Calculated properties

Formula & Space group & Case & Theory & Result \\
\hline
hexagonal Hg2Pu & P6/mmm, No. 191 & - & DFT-HSE06 & formation energy -0.46 eV/atom \\
Li3Si & Cmmm & - & DFT-PBE & density 1.25 g/cm³; cohesive energy 2.57 eV/atom; states at Fermi level 0.27 per eV per atom \\
cubic PbRhSc2 & Fm-3m, No. 225 & - & DFT-PBEsol & formation energy -0.55 eV/atom \\
rhombohedral Ru9V2W & R3m, No. 160 & - & DFT-r2SCAN & shear modulus 137 GPa; Young's modulus 356 GPa \\
rhombohedral Ca2Cl6Pb & R-3m, No. 166 & - & DD-RSH-CAM with spin-orbit coupling & computed excess of the least direct gap over the band gap by DD-RSH-CAM 0.29 eV \\
tetragonal AgO7Si2Sr2 & P-421m, No. 113 & - & DFT-r2SCAN & magnetic moment 0.00 μB/atom \\
tetragonal MgNi2Sb2V & I-42d, No. 122 & - & DFT-PBE & volume 17.8 Å³/atom \\
BeMnO2 & P-4m2 & compare: mixture & LDA against the same mixture & energy in LDA above the mixture of its competing phases -24 meV per atom \\